Compound  Space group  System  Theory  Remark  Result
rhombohedral CoY$_2$MgO$_6$ (11$\bar{2}$0) surface  R$\bar{3}$, no. 148  film 8.1 angstroms in thickness  r2SCAN  -  VBM depth below vacuum 6.1 eV
ZnK2Ge2O6  C2221  mercury atom occupying a zinc lattice site (HgZn), on 1 of 4 sublattice sites  r²SCAN+SOC  doubtful: it includes the strain energy of another functional's geometry  substitutional energy 3.1 eV
monoclinic Mo$_3$W$_2$Se$_{10}$  Cm, no. 8  free-standing 2D crystal, 2 monolayers  HSE06+D3(BJ)  doubtful  VBM depth below vacuum 5.4 eV
trigonal dichromium triselenide (Cr$_2$Se$_3$)  P$\bar{3}$1c, no. 163  Zn replacing Cr (site 2 of 3), 1 out of 16  HSE06  -  net spin magnetization integrated over the cell 44.26 μB; maximum atom-resolved spin moment 3.115 μB
tetragonal TiNaK$_2$OF$_5$  I4mm, no. 107  -  HSE06  -  calculated minimum direct band gap 6.281 eV
M-YTaO4  C2/c  Ga substituting for Ta, 1 in 4  r²SCAN+rVV10  -  net spin magnetization integrated over the cell 2 μB; maximum atom-resolved spin moment 0.622 μB
rhombohedral MoTa$_4$ (0001) surface  R$\bar{3}$m, no. 166  film 4.7 angstroms in thickness  MS0  -  surface energy per unit area 3.3 J m⁻²
CaBa$_2$TeO$_6$  -  (110) slab, around 12 angstroms thick, outermost oxygen swapped out for selenium  r2SCAN  -  calculated E$_g$ 1.1 eV
tetragonal GaIn$_3$P$_4$  I$\bar{4}$2m, no. 121  neutral Ga antisite on the In site (site 1 of 2), 32-atom cell, chemical potentials of the pure elements  LDA  doubtful: it includes the strain energy of another functional's geometry  energy of formation -0.1 eV
TaCs2Br6  Fm-3m  neutral missing tantalum atom (VTa), 36-atom host supercell, chemical potentials taken from the elemental phases  LDA  doubtful: it includes the strain energy of another functional's geometry  energy of formation 3.6 eV
trigonal GaSiO$_3$ (11$\bar{2}$0) surface  P$\bar{3}$1m, no. 162  film 9.4 angstroms in thickness  HSE06  -  calculated E$_g$ 4.8 eV
VW2Cr3  P4/mmm  (110) surface, 4.2 Å film  vdW-DF-cx  -  DOS near E$_F$ (about ±0.2 eV) 1.471 states/eV per atom